First-principles data

| formula | case | theory | remark | result |
|---|---|---|---|---|
| ruthenium (0001) surface with adsorbed CHC | simulation cell of 1.02 nm² in the surface plane | rev-vdW-DF2 | lies above a mixture of thinner and denser layers in rev-vdW-DF2 | Φ at 8.8 adsorbates per nm² 3.68 eV; mean Bader charge per adsorbate at 8.8 per nm² -0.56 e |
| surface site with coordination number 5 on α-AlF$_3$(01-12) | reaction AlH2* + F* → Al vacancy + AlH2F(g) at a top Al atom (originally bonded to 5 F), lateral cell area of 1.92 nm² | ωB97M-V//r2SCAN+rVV10 | not checked against measurements | E$_{des}$ of the etch product 4.19 eV |
| reduced-density amorphous InGaZnO$_4$ (ρ = 5.24 g cm⁻³) | O atom (bonded to 2 In and 1 Zn; 2.52 Å from the defect) at interstitial H (charge -1; as a hydroxyl; nearest metals Zn at 2.5 Å, In at 2.7 Å, Zn at 2.7 Å, Ga at 3.0 Å and Zn at 3.2 Å) | r2SCAN meta-GGA | not checked against measurements; a learned potential made the glass; metals trap two of the electrons, and in HSE06 such forms are almost never as stable as charge +1; includes a lasting rearrangement of the glass; without the cell's charged background, about 0.2 eV higher per unit of positive charge; with the core hole its sign may differ | initial-state oxygen 1s core-electron binding energy minus its mean value in the film without defects -0.73 eV; O 1s binding energy shift in the initial-state approximation, relative to the same atom without the defect -0.29 eV |
| amorphous In-Ga-Zn-O (In:Ga:Zn = 5:1:6) | Zn atom (with a share of the trapped electrons; neighbours O at 1.97, 2.04 and 2.05 Å; nearest metal In at 2.73 Å; 5.01 Å from the defect) at interstitial H (charge -1; as a hydroxyl; nearest metals Zn at 2.3 Å, In at 2.6 Å, In at 2.8 Å, Zn at 2.9 Å and In at 2.9 Å) | r2SCAN meta-GGA | not checked against measurements; a learned potential made the glass; it may ionize in a larger cell; metals trap two of the electrons, and in HSE06 such forms are almost never as stable as charge +1; without the cell's charged background, about 0.2 eV higher per unit of positive charge; with the core hole its sign may differ | initial-state zinc 1s core-electron binding energy minus its mean value in the film without defects 0.34 eV; Zn 1s binding energy shift in the initial-state approximation, relative to the same atom without the defect 0.63 eV |